First-principles data

* AlGaN2 (R3m), 2 + 2 superlattice: PET-MAD-S 1.6 (machine-learned potential) ΘD (elastic) 751.9 K
* Sc3SiS2 (Immm): SevenNet-0 (machine-learned potential) ΘD (elastic) 399.4 K
* Nd2MnReGe2 (P-4m2), 1 + 1 superlattice: PET-OMat-S (machine-learned potential) ΘD (elastic) 244.8 K
* Ce2IrPtSi2 (Imm2), 1 + 1 superlattice: PET-OMat-S (machine-learned potential) ΘD (elastic) 195.1 K